DFT results

CuGaSe2 (space group Pmn21), +1% biaxial strain in the (100) plane
functional: PET-MAD-S 1.6 (machine-learned potential)
energy relative to the unstrained cell: 1.421 meV/atom
mean in-plane stress, positive in tension: 1.056 GPa

LaB2 (space group P6/mmm), +1.5% biaxial strain in the (11-20) plane
functional: PET-MAD-S 1.6 (machine-learned potential)
energy relative to the unstrained cell: 5.019 meV/atom
mean in-plane stress, positive in tension: 3.724 GPa

skippenite (Bi2Se2Te) (space group R-3m), +0.8% uniaxial strain along [11-20]
functional: GFN1-xTB (tight binding)
energy relative to the unstrained cell: 0.214 meV/atom
uniaxial stress, positive in tension: 0.307 GPa

hexagonal Ca3Ag3PAs2 (space group P-6, No. 174), under biaxial strain of +1.2% in the (0001) plane
functional: r²SCAN+D3(BJ)-ATM
energy relative to the unstrained cell: 2.401 meV/atom
mean in-plane stress, positive in tension: 1.534 GPa

yavapaiite-type BaMoP2O8, under biaxial strain of +1.6% in the (001) plane
functional: PBEsol
energy relative to the unstrained cell: 2.493 meV/atom
mean in-plane stress, positive in tension: 2.086 GPa

orthorhombic Al4PAs3 (space group Amm2, No. 38), ε_biax = +2.25% in the (001) plane, all other strains zero
functional: GFN1-xTB (tight binding)
energy relative to the unstrained cell: 9.488 meV/atom
mean in-plane stress, positive in tension: 2.979 GPa

trigonal GeSi7C7Sn (space group P3m1, No. 156), uniaxial ε_[0001] = +1%, ε_⊥ = 0
functional: MACE-MPA-0 (machine-learned potential)
energy relative to the unstrained cell: 0.874 meV/atom
uniaxial stress, positive in tension: 2.165 GPa

tetragonal intermetallic Ag6InSn (space group P4/mmm, No. 123), uniaxial strain ∥ [001]: +1%
functional: SevenNet-0 (machine-learned potential)
energy relative to the unstrained cell: 0.192 meV/atom
uniaxial stress, positive in tension: 0.322 GPa

TaNbMo4P6 (space group Cm), -1.5% biaxial strain in the (100) plane
functional: PET-OMAD-S (machine-learned potential)
energy relative to the unstrained cell: 7.788 meV/atom
mean in-plane stress, positive in tension: -5.614 GPa

orthorhombic silicon dioxide (SiO2) (space group Pna21, No. 33), uniaxial strain ∥ [001]: -3%
functional: MACE-MPA-0 (machine-learned potential)
energy relative to the unstrained cell: 2.741 meV/atom
uniaxial stress, positive in tension: -1.947 GPa

tetragonal iridium palladium nickel germanide (IrPd2NiGe2) (space group P-4m2, No. 115), uniaxial strain ∥ [001]: +1.6%
functional: PET-MAD-S 1.6 (machine-learned potential)
energy relative to the unstrained cell: 2.763 meV/atom
uniaxial stress, positive in tension: 3.677 GPa

orthorhombic Cs2SnBr2I4 (space group Imm2, No. 44), uniaxial strain ∥ [001]: +0.8%
functional: PET-OMAD-S (machine-learned potential)
energy relative to the unstrained cell: 0.108 meV/atom
uniaxial stress, positive in tension: 0.105 GPa

delafossite copper indium oxide, ε_biax = +1.6% in the (11-20) plane, all other strains zero
functional: PBEsol+D3
energy relative to the unstrained cell: 7.511 meV/atom
mean in-plane stress, positive in tension: 5.299 GPa

tetragonal lead zirconium titanium oxide (Pb3ZrTi2O9) (space group P4mm, No. 99), uniaxial ε_[110] = +3%, ε_⊥ = 0
functional: SevenNet-l3i5 (machine-learned potential)
energy relative to the unstrained cell: 7.715 meV/atom
uniaxial stress, positive in tension: 5.552 GPa

tetragonal hydrogen (H) (space group I4/mmm, No. 139), uniaxial strain ∥ [001]: -1.2%
functional: PET-MAD-S 1.6+D3(BJ) (machine-learned potential)
energy relative to the unstrained cell: 0.000 meV/atom
uniaxial stress, positive in tension: -0.005 GPa

monoclinic hafnium platinum sulfide (HfPtS4) (space group P2/m, No. 10), uniaxial strain ∥ [001]: -1.5%
functional: MACE-MPA-0+D3(BJ) (machine-learned potential)
energy relative to the unstrained cell: 1.217 meV/atom
uniaxial stress, positive in tension: -1.321 GPa

orthorhombic Si3Ge5 (space group Pmm2, No. 25), ε_biax = +1.5% in the (100) plane, all other strains zero
functional: Tersoff (force field)
energy relative to the unstrained cell: 6.127 meV/atom
mean in-plane stress, positive in tension: 2.926 GPa

triclinic vanadium(V) oxide arsenate (VAsO5) (space group P-1, No. 2), under biaxial strain of +2% in the (001) plane
functional: vdW-DF2
energy relative to the unstrained cell: 4.391 meV/atom
mean in-plane stress, positive in tension: 2.226 GPa

rhombohedral SnGeSi3 (space group R3m, No. 160), ε_biax = +2% in the (0001) plane, all other strains zero
functional: MACE-MPA-0 (machine-learned potential)
energy relative to the unstrained cell: 9.446 meV/atom
mean in-plane stress, positive in tension: 3.046 GPa

orthorhombic barium calcium titanium oxide (BaCaTi2O6) (space group Imm2, No. 44), under biaxial strain of -2% in the (001) plane
functional: MACE-MPA-0+D3(BJ) (machine-learned potential)
energy relative to the unstrained cell: 11.40 meV/atom
mean in-plane stress, positive in tension: -7.688 GPa

Heusler Co2MnGa, uniaxial ε_[110] = +4.5%, ε_⊥ = 0
functional: SevenNet-l3i5 (machine-learned potential)
energy relative to the unstrained cell: 20.06 meV/atom
uniaxial stress, positive in tension: 11.71 GPa

trigonal gallium aluminum phosphide (Ga2AlP3) (space group P3m1, No. 156), ε_biax = +2.4% in the (0001) plane, all other strains zero
functional: PBEsol
energy relative to the unstrained cell: 14.75 meV/atom
mean in-plane stress, positive in tension: 4.615 GPa

rhombohedral scandium bismuth iron oxide (ScBi2FeO6) (space group R3, No. 146), under biaxial strain of -1% in the (0001) plane
functional: PET-OMat-S (machine-learned potential)
remark: not the ground state
energy relative to the unstrained cell: 2.280 meV/atom
mean in-plane stress, positive in tension: -2.792 GPa

wurtzite aluminium nitride (space group P63mc, No. 186), uniaxial strain ∥ [0001]: -2%
functional: PET-OMat-S (machine-learned potential)
energy relative to the unstrained cell: 4.337 meV/atom
uniaxial stress, positive in tension: -6.207 GPa

berlinite (aluminum orthophosphate) (space group P3121, No. 152), under biaxial strain of -0.8% in the (11-20) plane
functional: MACE-MPA-0 (machine-learned potential)
energy relative to the unstrained cell: 0.402 meV/atom
mean in-plane stress, positive in tension: -0.578 GPa

indium aluminum gallium selenide (In3Al2GaSe6), 2D form, +1.5% uniaxial strain along the shortest lattice vector
functional: PBE
energy relative to the unstrained cell: 1.202 meV/atom
uniaxial stress, positive in tension: 0.792 N/m

tetragonal strontium titanium oxide, under biaxial strain of +1.5% in the (001) plane
functional: PET-OMat-S (machine-learned potential)
energy relative to the unstrained cell: 4.781 meV/atom
mean in-plane stress, positive in tension: 4.121 GPa

tetragonal tantalum molybdenum nitride (Ta3Mo3N4) (space group P4mm, No. 99), strained +2.25% in shear between [110] and [001]
functional: SevenNet-l3i5 (machine-learned potential)
energy relative to the unstrained cell: 1.230 meV/atom
shear stress: 1.871 GPa

InGaAlP3 (space group P3m1), +3% shear strain between [0001] and [11-20]
functional: PBEsol
energy relative to the unstrained cell: 2.229 meV/atom
shear stress: 1.079 GPa

rhombohedral gadolinium orthoaluminate (GdAlO3) (space group R-3c, No. 167), uniaxial strain ∥ [1-100]: +2%
functional: MACE-MPA-0+D3(BJ) (machine-learned potential)
energy relative to the unstrained cell: 3.731 meV/atom
uniaxial stress, positive in tension: 5.725 GPa

rhombohedral LaErPAs (space group R3m, No. 160), uniaxial strain ∥ [0001]: +1.5%
functional: SevenNet-0 (machine-learned potential)
energy relative to the unstrained cell: 1.310 meV/atom
uniaxial stress, positive in tension: 1.083 GPa

fluorite-type cobalt disilicide (space group Fm-3m, No. 225), under biaxial strain of +2.4% in the (001) plane
functional: CHGNet 0.3.0 (machine-learned potential)
energy relative to the unstrained cell: 5.971 meV/atom
mean in-plane stress, positive in tension: 3.693 GPa